Computed values

r2SCAN+rVV10 run on initially bare Au(100), after adsorbing 23.8 H per nm², 1.34 nm² cell (remark: a rebuilt layer, which a real surface needn't reach; from a provisional projection) finished: mean ICOHP before the modification step for the back bonds to gold that remain intact, at a lifted surface gold atom bonded to 4 of the added hydrogen atoms = -0.83 eV, avg. ICOHP, intact back bonds to Au (modified surface, lifted surface Au bonded to 4 added H) = -0.38 eV